Computed values

rhombohedral potassium metaborate (KBO2) (space group R-3c, #167) by PBE0 => E_f -2.37 eV per atom; vs experiment: formation enthalpy = -981.6 kJ/mol (298.15 K)
cubic perovskite calcium titanium trioxide by HSEsol => E_f -3.32 eV per atom; vs experiment: CaTiO3 (Pnma): formation enthalpy = -1660.6 kJ/mol (298 K)
antifluorite dilithium selenide by optB86b-vdW => E_f -1.30 eV per atom; vs experiment: formation enthalpy = -434.1 kJ/mol (298.15 K)
monoclinic BGSe (BaGa4Se7) (space group Pc, #7) by B3LYP => E_f -1.03 eV per atom